{"compound": "C", "space_group": "Fd-3m", "system": "Zr on C's site, charge +1, spin 1/2, about Cs symmetry, nucleus: C with 4 C at 1.51 to 1.55 Å, 2.19 Å from the atom with the most spin, mean of 2 alike", "method": "HSE06 hybrid DFT", "principal ¹³C hyperfine value (smallest in size) [MHz]": 4.17, "principal ¹³C hyperfine value (middle in size) [MHz]": 4.35, "principal ¹³C hyperfine value (largest in size) [MHz]": 10.6, "core-polarization part of the isotropic ¹³C hyperfine coupling [MHz]": -1.69}
{"compound": "4H-SiC", "space_group": "P63mc", "system": "Al on Si's site next to O on C's site, 4H polytype, charge 0, spin 1/2, on the hexagonal site of C and the quasi-cubic site of Si, about C1 symmetry, nucleus: C with 4 Si at 1.87 to 1.89 Å, 4.6 Å from the atom with the most spin", "method": "HSE06 hybrid DFT", "principal ¹³C hyperfine value (smallest in size) [MHz]": 18.0, "principal ¹³C hyperfine value (middle in size) [MHz]": 18.1, "principal ¹³C hyperfine value (largest in size) [MHz]": 22.8, "core-polarization part of the isotropic ¹³C hyperfine coupling [MHz]": -1.24}